3C-SiC (space group F-43m), Y on Si's site, charge -1, no free-carrier scattering, 1e20 defects/cm³ by PBEsol (partly with r²SCAN force constants) + T-matrix and Boltzmann transport (remark: the same calculation in r2SCAN missed its lab check on dopants that give free carriers; the defect's scattering is probably a little low; from a small supercell, whose images affect the defect strongly) => average phonon-defect scattering rate at 2 THz 1.4 ns⁻¹, average phonon-defect scattering rate at 3 THz 24 ns⁻¹, average phonon-defect scattering rate at 4 THz 670 ns⁻¹, average phonon-defect scattering rate at 6 THz 97 ns⁻¹, average phonon-defect scattering rate at 8 THz 110 ns⁻¹, average phonon-defect scattering rate at 12 THz 70 ns⁻¹
wurtzite AlN, Re-for-Al substitution, charge state +2, 2 unpaired electrons, free-carrier scattering neglected, defect concentration 1 × 10²⁰ cm⁻³ by r²SCAN + T-matrix and Boltzmann transport (remark: this method missed its lab check on dopants that give free carriers; the defect's scattering is probably a little low; leaves out scattering by the defect's spin or reorientation) => average phonon-defect scattering rate at 2 THz 23 ns⁻¹, average phonon-defect scattering rate at 3 THz 190 ns⁻¹, average phonon-defect scattering rate at 4 THz 360 ns⁻¹, average phonon-defect scattering rate at 6 THz 84 ns⁻¹, average phonon-defect scattering rate at 8 THz 100 ns⁻¹, average phonon-defect scattering rate at 12 THz 130 ns⁻¹
BN (space group #216), interstitial Fe, net charge +2 per defect, number density 1 x 10^20/cm^3, scattering by free charge carriers excluded by r²SCAN + T-matrix and Boltzmann transport (remark: this method missed its lab check on dopants that give free carriers; the defect's scattering is probably a little low; rough, as a distortion around the defect is nearly unstable) => average phonon-defect scattering rate at 3 THz 14 ns⁻¹, average phonon-defect scattering rate at 4 THz 190 ns⁻¹, average phonon-defect scattering rate at 6 THz 210 ns⁻¹, average phonon-defect scattering rate at 8 THz 280 ns⁻¹, average phonon-defect scattering rate at 12 THz 250 ns⁻¹, average phonon-defect scattering rate at 16 THz 200 ns⁻¹
beta-Ga₂O₃ (space group #12), C-for-Ga substitution, tetrahedral Ga site, +1 charge state, off-center C, free-carrier scattering neglected, defect concentration 1 × 10²⁰ cm⁻³ by r²SCAN + T-matrix and Boltzmann transport (remark: this method missed its lab check on dopants that give free carriers; the defect's scattering is probably a little low) => average phonon-defect scattering rate at 1.5 THz 3.5 ns⁻¹, average phonon-defect scattering rate at 2 THz 11 ns⁻¹, average phonon-defect scattering rate at 3 THz 64 ns⁻¹, average phonon-defect scattering rate at 4 THz 84 ns⁻¹, average phonon-defect scattering rate at 6 THz 120 ns⁻¹
rock salt MgO, Cl-for-O substitution, net charge +1 per defect, number density 1 x 10^20/cm^3, scattering by free charge carriers excluded by PBEsol (partly with r²SCAN force constants) + T-matrix and Boltzmann transport (remark: the same calculation in r2SCAN missed its lab check on dopants that give free carriers; the defect's scattering is probably a little low) => average phonon-defect scattering rate at 2 THz 0.13 ns⁻¹, average phonon-defect scattering rate at 3 THz 0.77 ns⁻¹, average phonon-defect scattering rate at 4 THz 3.1 ns⁻¹, average phonon-defect scattering rate at 6 THz 47 ns⁻¹, average phonon-defect scattering rate at 8 THz 150 ns⁻¹, average phonon-defect scattering rate at 12 THz 190 ns⁻¹
GaInO₄Zn (space group #160), Au-for-Zn substitution, ordered host, 1×10²⁰ defects per cm³ in charge state +1, excluding free-carrier scattering by HSE06 (partly with r²SCAN force constants) + T-matrix and Boltzmann transport (remark: the same calculation in r2SCAN missed its lab check on dopants that give free carriers; the defect's scattering is probably a little low; the real, disordered material conducts heat much less well) => average phonon-defect scattering rate at 0.5 THz 0.048 ns⁻¹, average phonon-defect scattering rate at 1 THz 0.92 ns⁻¹, average phonon-defect scattering rate at 1.5 THz 7.7 ns⁻¹, average phonon-defect scattering rate at 2 THz 79 ns⁻¹, average phonon-defect scattering rate at 3 THz 77 ns⁻¹, average phonon-defect scattering rate at 4 THz 80 ns⁻¹
diamond (C), interstitial Ni, uncharged defects, concentration 1×10^20 cm^-3 by r²SCAN + T-matrix and Boltzmann transport (remark: this method missed its lab check) => average phonon-defect scattering rate at 4 THz 36 ns⁻¹, average phonon-defect scattering rate at 6 THz 390 ns⁻¹, average phonon-defect scattering rate at 8 THz 70 ns⁻¹, average phonon-defect scattering rate at 12 THz 83 ns⁻¹, average phonon-defect scattering rate at 16 THz 160 ns⁻¹, average phonon-defect scattering rate at 24 THz 170 ns⁻¹